First-principles data

With PBEsol, we obtain for RbBrF in I4/mmm a static dielectric constant κ of 8.7.

Experimentally, unstrained GaP (cubic, F-43m) has a static permittivity of 11.1. With r2SCAN, we obtain for wurtzite GaP (+0.75% biaxial strain in the (10-10) plane) a static dielectric constant κ of 11.2.

With PBEsol, we obtain for Lu2VAsO8 in I-4m2 a static dielectric constant κ of 10.8.

With PBEsol, we obtain for MgBe2ZnSeS3 in Cm a static dielectric constant κ of 8.3.

Calculations on RbN3 in I4/mcm (on the lattice of CsN3) with PBEsol yield a static dielectric constant κ of 10.5.

Calculations on ordered Ba0.25Sr0.5Ca0.25O in Cmmm with PBEsol yield a static dielectric constant κ of 25.0.

Calculations on alpha-CdIn2Se4 with PBEsol (remark: doubtful) yield a static dielectric constant κ of 11.6.

With r2SCAN, we obtain for Rb2CaMgBi2 in P-4m2 (remark: doubtful) a static dielectric constant κ of 11.8.

With r2SCAN+D3(BJ), we obtain for CaSnSe3 in Pnma (remark: doubtful) a static dielectric constant κ of 39.4.

When unstrained CaO (Fm-3m) is measured, the static permittivity is 12.01 (273 K, at 1 kHz and 10 kHz, capacitance). With r2SCAN+D3(BJ)-ATM, we obtain for rock-salt CaO in Fm-3m (-0.8% biaxial strain in the (111) plane) a static dielectric constant κ of 13.3.

With r2SCAN, we obtain for BeMgSe2 in P-4m2 a static dielectric constant κ of 7.8.

Calculations on ordered KCl0.5Br0.5 in P4/mmm with PBEsol yield a static dielectric constant κ of 5.7.

Experiment gives Hf0.5Zr0.5O2 (alloy, mixed orthorhombic/tetragonal) a static permittivity of 61 (298 K, 10 nm ALD film, oxygen-deficient (0.1 s ozone dose), 1 kHz, zero bias, small-signal capacitance). Calculations on ordered Hf0.5Zr0.5O2 in Pc (-0.5% biaxial strain in the (001) plane) with r2SCAN yield a static dielectric constant κ of 23.1.

With PBEsol, we obtain for CdZnSnSe4 in I-4 (+2% biaxial strain in the (001) plane) (remark: doubtful) a static dielectric constant κ of 12.2.

Experiment gives unstrained CaSiO3 (wollastonite, P-1) a static permittivity of 6.6. Calculations on cubic CaSiO3 perovskite in Pm-3m (+4.5% biaxial strain in the (110) plane, other dimensions held) with r2SCAN (remark: doubtful: two programs disagree under PBEsol) yield a static dielectric constant κ of 55.4.

With PBEsol, we obtain for KAlSiO4 in I-4 a static dielectric constant κ of 5.8.

Calculations on CsAuZnSe2 in Cmme with r2SCAN yield a static dielectric constant κ of 9.6.

With r2SCAN+D4, we obtain for matlockite-type BaFCl a static dielectric constant κ of 8.1.

With PBEsol, we obtain for Ca2ThS4 in Cmmm (-3% uniaxial strain along [001]) a static dielectric constant κ of 11.8.

Calculations on InS in Pnnm (-4.5% biaxial strain in the (010) plane, other dimensions held) with PBEsol yield a static dielectric constant κ of 23.8.

With PBEsol, we obtain for K2CaIBr3 in Cm (+2% uniaxial strain along [010]) a static dielectric constant κ of 7.9.

With r2SCAN+D3(BJ)-ATM, we obtain for CsYS2O8 in P-3m1 a static dielectric constant κ of 5.9.

With PBEsol, we obtain for SrZn2F6 in P-31m (+1% uniaxial strain along [1-100]) a static dielectric constant κ of 7.9.

Calculations on RaS in Fm-3m with PBEsol yield a static dielectric constant κ of 15.0.